DFT results

formula, symmetry, method, density of states within about 0.2 eV of the Fermi level [states/eV per atom]
Ta2RhNiCu2Al2, P-4m2, SG4, 0.345
Zn2Sc2Zr, I4/mmm, AM05, 0.939